DFT results

SiSn (space group I2_13, #199) by r²SCAN+SOC (remark: doubtful: it includes the strain energy of another functional's geometry) => formation energy per atom 0.38 eV/atom